{"formula": "Al9WNbTi", "sg": "Fmm2, No. 42", "xc": "rev-vdW-DF2", "volume [Å³ per atom]": 15}
{"formula": "half-Heusler SnRhTa", "xc": "DFT (r2SCAN)", "shear modulus (Hill average) [GPa]": 75.82, "Young's modulus (Hill average) [GPa]": 199.6, "elastic constant C11 [GPa]": 271.6, "elastic constant C12 [GPa]": 135.4, "elastic constant C44 [GPa]": 81.46}